Calculated properties

According to DFT-HSE06, an ordinary bond between two Si atoms near the boundary between SiO2 and Si0.75Ge0.25(001) epitaxially strained to Si (1.6 Å into the Si0.75Ge0.25 from interface 1, total charge 0, reaction: Si-Si + HCl → Si-Cl + H-Si) (remark: one path at one site in one model; more than one step, with one saddle converged; not checked against measurements) has a saddle-point energy relative to the neutral site and HCl at infinite separation of 2.26 eV.